[r²SCAN] Mg2ZrIr3 (space group Cmmm), (010) surface, 20.1 Å film: work function Φ = 4.48 eV
[r²SCAN] MgScCo4B4 (space group P4/mmm), neutral point defect B_{Co}, 40-atom cell: density of states within about 0.4 eV of the Fermi energy = 0.432 states/eV per atom
[HSE] MgLaRu(10-10) (space group P-62m), 12.5 Å film: work function Φ = 2.77 eV
[DFT-LDA] Ti6RhCu (space group I4/mmm), (100) surface, 6.4 Å film: density of states within about 0.2 eV of the Fermi energy = 1.583 states/eV per atom
[GGA-PBEsol] TiNbCAs (space group P-6m2) (remark: without LO-TO splitting): maximum zone-center phonon frequency (no LO-TO splitting) = 607 1/cm
[GGA-PBEsol] CdZn2S3(11-20) (space group R3m), 7.8 Å film: ionisation energy = 6.12 eV
[r2SCAN+SOC] WMo3P6As2 (space group Cm), neutral Mo-on-P antisite (site 3 of 6), 36-atom cell, from the pure elements (remark: doubtful: it includes the strain energy of another functional's geometry): formation enthalpy = 2.74 eV
[r²SCAN] zinc cyanamide (ZnCN2) (space group R-3m), (10-10) face, 9.3 Å film: specific surface energy = 0.94 J m-2
[r2SCAN+SOC] Hf2CN (space group R3m), neutral C vacancy, 28-atom cell: density of states within about 0.4 eV of the Fermi energy = 0.381 states/eV per atom
[HISS] CaMg4La5(110) (space group P4/mmm), 11.1 Å film (remark: doubtful): density of states within about 0.2 eV of the Fermi energy = 0.941 states/eV per atom
[r2SCAN+rVV10] GeBi2Te4 (space group R-3m), point defect Y_{Bi}, 7.14% Y: a-axis length = 4.335 Å, unit cell dimension c = 41.98 Å, ⟨d⟩ from the doped site to its 6 NNs = 3.093 Å, volume change per atom = 0.119 %
[HSE03] LaNb2Al4 (space group I4/mmm), (100) surface, 3.5 Å film (remark: doubtful: it includes the strain energy of another functional's geometry): specific surface energy = 1.79 J m-2